Calculated properties

Compound; Space group; System; Theory; Remark; Surface energy γ [J m-2]
orthorhombic TaWMo2(1 0 0) surface; Immm; t_film = 11.1 Å; r2SCAN meta-GGA; -; 3.82
tetragonal TiVMoCo(1 1 0) surface; P4mm; t_film = 8.5 Å; HSE06 hybrid DFT; doubtful: it includes the strain energy of another functional's geometry; 2.53
MnP-type NiGe(0 0 1) surface; -; t_film = 11.5 Å; PET-OMat-S (machine-learned potential); -; 1.25
rhombohedral FeIr2Pd(11-20) surface; R3m; t_film = 5.4 Å; r2SCAN meta-GGA; -; 2.37
tetragonal RuIr(1 1 0) surface; I4_1/amd; t_film = 6.7 Å; MS-PBEl; doubtful: it includes the strain energy of another functional's geometry; 3.31
tetragonal HgZnTe2(1 1 0) surface; I-42d; t_film = 11.1 Å; DFT-LDA; doubtful: it includes the strain energy of another functional's geometry; 0.33
cubic BaSrPdAg(1 1 0) surface; F-43m; t_film = 16.2 Å; r2SCAN meta-GGA; -; 0.48
Fe3Pt2Pd; P4/mmm; (110) surface, 7.6 Å film; PBEsol+SOC; -; 2.43
tetragonal Sc5Sb4Te(0 0 1) surface; I4/m; t_film = 5.8 Å; HSE06 hybrid DFT; doubtful: it includes the strain energy of another functional's geometry; 0.52
tetragonal CeCu2Si2(1 0 0) surface; I4/mmm; t_film = 4.0 Å; DFT (PBEsol); -; 1.79
orthorhombic Ga3NPSb(1 0 0) surface; Imm2; t_film = 3.7 Å; r²SCAN+D3(BJ)-ATM; -; 0.55
orthorhombic Mg2ZnO3(1 0 0) surface; Cmc2_1; t_film = 9.8 Å; DFT (PBEsol); -; 1.44
hexagonal Sr3PdSn3Bi2(10-10) surface; P-62m; t_film = 21.2 Å; HSE06 hybrid DFT; doubtful: it includes the strain energy of another functional's geometry; 0.39
triclinic Ca2MoN3(0 0 1) surface; P-1; t_film = 11.8 Å; vdW-DF-C09; doubtful: it includes the strain energy of another functional's geometry; 1.16
rhombohedral SrGeF(11-20) surface; R-3m; t_film = 6.1 Å; DFT (PBEsol); -; 0.70
TiPdSi; Pnma; (010) surface, 3.7 Å film; PET-OMAD-S+D3(BJ) (machine-learned potential); -; 2.92
monoclinic Sr2Ag2Ge(0 1 0) surface; C2/c; t_film = 8.9 Å; r2SCAN meta-GGA; -; 0.73
Ge3Se4; C2/m; (010) surface, 7.4 Å film; r²SCAN+SOC; doubtful: it includes the strain energy of another functional's geometry; 0.16
hexagonal Hf2S(11-20) surface; P6_3/mmc; t_film = 10.0 Å; r²SCAN+SOC; doubtful: it includes the strain energy of another functional's geometry; 1.96
ScIn2N3; Immm; (010) surface, 7.0 Å film; r2SCAN meta-GGA; -; 1.02
tetragonal Sc2CuGa2(1 0 0) surface; P4/mbm; t_film = 12.9 Å; DFT (PBEsol); -; 1.67
orthorhombic Ta5W(0 1 0) surface; Cmmm; t_film = 20.8 Å; BEEF-vdW; doubtful: it includes the strain energy of another functional's geometry; 2.60
monoclinic CaTi2WO8(1 0 0) surface; C2/m; t_film = 7.0 Å; PET-OMAD-S (machine-learned potential); -; 0.34
orthorhombic Na2UO4(1 0 0) surface; Pbam; t_film = 8.5 Å; r²SCAN+D3(BJ); -; 0.76